Calculated properties

At the r2SCAN meta-GGA level, monoclinic Ba₂Sc₂Te₅ (C2/m) shows a formation energy per atom of -1.69 eV per atom. According to r2SCAN+U+rVV10, monoclinic Co₂Sb₂O₅ (P2₁/c) has a formation energy per atom of -1.26 eV per atom. According to r2SCAN meta-GGA, monoclinic Ba₃WInP₄ (P2₁/c) has a formation energy per atom of -0.88 eV per atom. According to r2SCAN meta-GGA, rhombohedral LuZrCN (R3m) has a formation energy per atom of -1.44 eV per atom. At the r2SCAN+rVV10 level, rhombohedral PbSn₇S₈ (R3) shows a formation energy per atom of -0.49 eV per atom. At the r2SCAN meta-GGA level, Th2FeRuC2H2 (Pmmm) shows a formation energy per atom of -0.38 eV per atom. According to r2SCAN+rVV10, monoclinic IrP₂O₅ (Cm) has a formation energy per atom of -1.80 eV per atom. According to r2SCAN+rVV10, monoclinic Pt₂Se (P2₁/m) has a formation energy per atom of -0.02 eV per atom. In experiments on Cr2S3 (phase not stated), the formation enthalpy is -432.3 kJ/mol (298.15 K). At the r2SCAN meta-GGA level, rhombohedral Cr₂S₃ (R3̄c) shows a formation energy per atom of -1.04 eV per atom. According to r2SCAN+U, monoclinic SrFe₂SiO₅ (P2₁/m) has a formation energy per atom of -2.45 eV per atom. At the r2SCAN meta-GGA level, rhombohedral Y₃Cu₄ (R3̄) shows a formation energy per atom of -0.18 eV per atom. At the r2SCAN meta-GGA level, trigonal In₃B₄ (P3̄m1) shows a formation energy per atom of 0.09 eV per atom. At the r2SCAN meta-GGA level, triclinic MgSc₃GeN₅ (P1̄) shows a formation energy per atom of -1.40 eV per atom. At the r2SCAN+rVV10 level, monoclinic B₂TeS₂ (P2₁/m) shows a formation energy per atom of -0.36 eV per atom. According to r2SCAN+rVV10, Cu2(SeO4)F2 (Ccce) has a formation energy per atom of -1.03 eV per atom. According to r2SCAN meta-GGA, hexagonal Ta₂VNi₆Ga₃ (P6₃/mmc) has a formation energy per atom of -0.36 eV per atom. At the r2SCAN meta-GGA level, SrCe5Ni3 (R-3m) shows a formation energy per atom of -0.19 eV per atom. At the r2SCAN meta-GGA level, monoclinic Ta₄Si (C2) shows a formation energy per atom of -0.30 eV per atom. According to r2SCAN+U+rVV10, monoclinic CoInTeO₅ (P2₁/c) has a formation energy per atom of -1.37 eV per atom. According to r2SCAN+rVV10, triclinic WO₃(N₂O₄) (P1̄) has a formation energy per atom of -1.05 eV per atom. At the DFT (PBEsol) level, BaNiSi2O6 (I4/mmm) shows a formation energy per atom of -2.53 eV per atom. At the r2SCAN+U level, trigonal YMnO₂(BO₃) (P3) shows a formation energy per atom of -2.81 eV per atom. According to r2SCAN+rVV10, monoclinic MoS (Cm) has a formation energy per atom of -0.69 eV per atom. According to r2SCAN+U, cubic Cs₃Fe₃Os₄O₁₆ (P4̄3m) has a formation energy per atom of -1.50 eV per atom. At the r2SCAN meta-GGA level, cubic UNb₃ (Fm3̄m) shows a formation energy per atom of 0.11 eV per atom. According to r2SCAN meta-GGA, triclinic Ba₄Zn₃Fe₂Si₃O₁₆ (P1) has a formation energy per atom of -2.62 eV per atom. At the r2SCAN+rVV10 level, monoclinic In₂TeS₅ (P2₁/c) shows a formation energy per atom of -0.45 eV per atom. According to r2SCAN meta-GGA, cubic YMn₂Co (F4̄3m) has a formation energy per atom of 0.06 eV per atom. When FeF3 (trigonal, R-3c) is measured, the formation enthalpy is -1042 kJ/mol. At the r2SCAN+U level, monoclinic FeF₃ (P2₁/m) shows a formation energy per atom of -2.63 eV per atom. At the r2SCAN meta-GGA level, tetragonal Ba₂Ru₂ZnSb₄ (P4̄m2) shows a formation energy per atom of -0.57 eV per atom. At the r2SCAN+U level, monoclinic ZnNi₂GeO₅ (C2/m) shows a formation energy per atom of -1.59 eV per atom. At the r2SCAN+rVV10 level, trigonal MgW₂CoP₄ (P3̄m1) shows a formation energy per atom of -0.53 eV per atom.